First-principles data

Within HSE06, orthorhombic AuPd5 in Cmmm, No. 65 is found to have a mean density of states in a window of roughly ±0.2 eV centred on EF of 1.034 states/eV per atom.

Within PBEsol+D3(BJ), the (100) tetragonal IrUSi3 surface in I4mm, No. 107 (d_slab = 4.1 Å) is found to have a mean density of states in a window of roughly ±0.2 eV centred on EF of 1.467 states/eV per atom, a spin polarization near EF of 71.11 % and a largest atomic spin magnetic moment of 1.828 μ_B.